{"compound": "adlayer of SiH on the Si termination of Mo3Si(110)", "system": "simulation cell of 1.35 nm² in the surface plane", "method": "rev-vdW-DF2", "remark": "at best metastable in rev-vdW-DF2", "WF at 14.8 per nm² [eV]": 4.48, "layer-averaged Bader charge of the adsorbates at a surface density of 14.8 nm⁻² [e]": -0.04}
{"compound": "NH2* on Cu(111)", "system": "simulation cell of 0.9 nm² in the surface plane", "method": "rev-vdW-DF2", "remark": "a forced packing, past saturation", "WF at 14.4 per nm² [eV]": 4.28, "layer-averaged Bader charge of the adsorbates at a surface density of 14.4 nm⁻² [e]": -0.38}
{"compound": "CHC on Si-terminated t-MoSi2(112)", "system": "simulation cell of 1.24 nm² in the surface plane", "method": "rev-vdW-DF2", "remark": "the surface itself rearranges", "WF at 9.7 per nm² [eV]": 3.77, "layer-averaged Bader charge of the adsorbates at a surface density of 9.7 nm⁻² [e]": -2.28, "WF at 12.1 per nm² [eV]": 3.55, "layer-averaged Bader charge of the adsorbates at a surface density of 12.1 nm⁻² [e]": -1.72}
{"compound": "NiAl(110) slab, initially bare, with I surface coverage of 13.0 atoms per square nanometre", "system": "lateral cell area of 0.92 nm²", "method": "rev-vdW-DF2//r2SCAN+rVV10", "remark": "a rebuilt layer, which a real surface needn't reach; r2SCAN+rVV10 missed its lab check on level shifts", "electronic work function [eV]": 5.05, "change in work function from the unmodified surface [eV]": 0.16}